First-principles data

HSE06 run on β-silicon nitride (P63/m, No. 176), interstitial Ta, charge +2, spin 3/2, about S6 symmetry, nucleus: N with 3 Si at 1.77 to 1.79 Å and 1 Ta at 2.37 Å, 2.37 Å from the atom with the most spin, mean of 6 alike finished: atomic p spin population ρp (PAW sphere) = -0.009 electrons
PBEsol ΔSCF on r²SCAN+rVV10 geometries run on pristine monoclinic HfO2(-111), O atom (bonded to H and C, and to Hf of the surface) of intact adsorbed hexafluoroacetylacetone (enol), adsorbate coverage of 0.76 per nm² (remark: its lab check passed, but had no case like this; at best metastable, as a reacted form is lower) finished: oxygen 1s ionisation energy referred to the adsorbate-free surface's vacuum level after calibration against a single measured line = 539.10 eV, binding energy offset of the oxygen 1s photoemission peak from the substrate's own peak = 3.45 eV
r²SCAN+rVV10//rev-vdW-DF2 run on CO2(a) → CO(a) + O(a) on IrAl(110)-Al/Ir (remark: not checked against measurements) finished: ΔE_rxn (species adsorbed separately) = -1.36 eV
LAK on r²SCAN geometries run on amorphous In-Ga-Zn oxide (In:Ga:Zn = 2:3:1), Ga atom (bonded to 5 O at 1.85 to 2.15 Å), defect-free, quenched sample 2 (remark: such values missed their lab check; a learned potential made the glass) finished: NQCC C_Q for Ga-71 = -20.2 MHz
HSE06 run on cristobalite-like germanium diselenide (I-42d, No. 122), substitutional Ti impurity at the Ge site, chemical potentials referenced to the elemental phases (remark: a hybrid suits this metal reservoir poorly; not checked against measurements) finished: formation energy ΔEf with the Fermi level at the center of the bandgap = -1.89 eV, q minimizing the formation energy E_f(q) at EF = Eg/2 above the VBM = 0.00 e, formation energy E_f of the defect with charge 0 for a Fermi level at the top of the valence band = -1.89 eV, formation energy E_f of the defect with charge -1 for a Fermi level at the top of the valence band = -0.36 eV, formation energy E_f of the defect with charge -2 for a Fermi level at the top of the valence band = 1.84 eV
CCSD(T)//ωB97X-D3(BJ) run on gas-phase electron-impact dissociative ionization YI2(OH) + e⁻ → OH⁺ + YI2 + 2e⁻ (remark: not checked against measurements) finished: reaction threshold energy from thermochemistry at 0 K = 18.62 eV
r²SCAN run on bixbyite indium oxide (Ia-3, No. 206), substitutional C impurity at the O site next to a substitutional Al impurity at the In site, charge +4, C1 symmetry, local vibrational mode: the highest of 7 found about its light atoms, mainly a stretch of O-C (remark: its lab check passed, but had no case like this; further local modes may be missing) finished: change in harmonic wavenumber when the defect's carbon-12 atom is replaced by carbon-13 = -33.3 cm-1, Δω_harm (¹⁶O → ¹⁸O at an O site 1.28 Å from the defect C) = -29.3 cm-1
PBE0-D3(BJ) run on gas-phase reaction VI3 → VI2 + I finished: d_reactant(V-I), leaving ligand = 2.513 Å, summed Wiberg-Mayer bond order to the departing ligand = 1.00, relaxed stretching force constant of the bond being broken = 165 N/m, sum of Bader atomic charges over the leaving ligand in the reactant = -0.46 e, De to unrelaxed fragments = 249 kJ/mol
r²SCAN run on cubic copper (Fm-3m, No. 225), free-standing (110) slab, 1.14 nm thick,, 9 ML thick finished: DOS at EF = 0.267 states/(eV atom)
transition-state theory with Eckart tunneling on PW6B95-D3(BJ)//ωB97X-D3(BJ) run on gas-phase reaction TiBr4 + H2O2 → Ti(OOH)Br3 + HBr (remark: the same calculation in ωB97M-V missed its lab check on rates) finished: log₁₀ of the rate coefficient in cm³ molecule⁻¹ s⁻¹ at 100 °C in the high-pressure limit = -17.3, log₁₀ of the rate coefficient in cm³ molecule⁻¹ s⁻¹ at 200 °C in the high-pressure limit = -16.7, log₁₀ of the rate coefficient in cm³ molecule⁻¹ s⁻¹ at 300 °C in the high-pressure limit = -16.2, log₁₀ of the rate coefficient in cm³ molecule⁻¹ s⁻¹ at 400 °C in the high-pressure limit = -15.9
PBE0-D3(BJ)/SMD//B3LYP-D4 with 12 explicit outer waters run on aqueous dissociation ([Ce(OH)(H2O)8]^2+ = [Ce(OH)2(H2O)5]^+ + 2 H2O + H^+) (remark: the same calculation in ωB97M-V/SMD missed its lab check; the method's mean absolute error on like measurements is 2.2 log units) finished: dissociation constant (pKa, 25 °C) = 4.4
HSE06-D3//r²SCAN+rVV10 run on AlMe2Cl adsorbed on amorphous SiO2 with 4.1 Si-CH3 per nm², molecular adsorbate, areal density 0.69 nm⁻² (remark: not checked against measurements; one small patch, and a learned potential made the glass) finished: E(adsorbate/surface) − E(surface) − ½E([AlMe2Cl]2) = -0.34 eV